Task: estimate the RPA@PBEsol result for Co₃In₂ in P-3m1 (remark: doubtful: it includes the strain energy of another functional's geometry).
Answer: formation energy 0.17 eV per atom

Q: What does r²SCAN give for Sc4InGaC2 in R-3m?
A: The formation energy is -0.70 eV per atom.

Q: What does HSE06 give for Mg₄Pd₃Cu in R-3m?
A: The formation energy is -0.67 eV per atom.

Task: estimate the r²SCAN result for LuAl₂GaN₄ in Cmmm.
Answer: formation energy -1.11 eV per atom